fluorinated monoclinic HfO₂(1̄11) surface (18.3 F/nm²), surface Hf atom (bonded to 3 O and 4 F, and to C of the adsorbate; 2.2 Å below the adsorbate-free surface's top heavy atom) beside intact adsorbed InMe3, adsorbed at a surface density of 0.76 × 10¹⁴ per cm² by PBEsol ΔSCF on r2SCAN+rVV10 geometries (remark: its lab check passed, but had no case like this; the surface is metastable, as it has a lower form; partly dissociated, with a bond stretched by over 18%; at best metastable, as a reacted form is lower; a bond of the surface opens; less sure for a transition metal in a compound) → Hf 4f7/2 binding energy shift relative to the substrate peak 0.49 eV